First-principles data

* W4Gd4SiO20 (I4_1/a): r²SCAN, with HSE06's ε∞ static permittivity 14.7
* aluminum vanadate (AlVO4) (C2/m): r²SCANh static permittivity 18.4
* Al2BiS4 (P4/nnc): r2SCAN static permittivity 13.1
* NaThAgAs2 (P-3m1): HSEsol static permittivity 20.8